Si3N4(10-10) (P31c) on SrTiO3(100) (Pm-3m), lattice match 2 by r2SCAN+rVV10 => work of interfacial separation 2.01 J/m², d_min (film–substrate) 1.63 angstrom, interfacial dipole energy 3.40 eV
Ti2NbB4 in Imm2 by a learned potential, quasi-harmonic to first order, on a structure that the potential relaxed and DFT didn't => linear thermal expansion coefficient αc at room temperature calculated with a machine learning interatomic potential 4.7 ×10⁻⁶ K⁻¹
Gd2Ti2O7(110) (Fd-3m)/SrY2O4(001) (Pnma) by r2SCAN+rVV10 with HSE06 band edges (remark: 4f levels left out) => valence band offset Ev(Gd2Ti2O7) − Ev(SrY2O4) -0.0336 eV, conduction band offset Ec(Gd2Ti2O7) − Ec(SrY2O4) -0.843 eV
BN(0001) (P63/mmc)/KO(110) (Cmce) by r2SCAN+rVV10 with HSE06 band edges => valence band offset Ev(BN) − Ev(KO) -1.02 eV, conduction band offset Ec(BN) − Ec(KO) 0.264 eV